Computed values

Crystal; Symmetry; Case; Theory; Result
Hf2TiCN2; #139; -; r²SCAN; "cell parameter a 3.138 Å; lattice constant c 13.66 Å; density ρ 10.98 g/cc; average nearest-neighbour interatomic distance 2.201 Å"
Y2Ni2Ga; #71; under biaxial strain of -0.75% in the (001) plane; PBEsol; "mean density of states in a window of roughly ±0.2 eV centred on EF 0.735 states/eV per atom; total energy per atom referenced to zero strain 0.988 meV/atom; avg. in-plane stress (+ = tension) -1.174 GPa"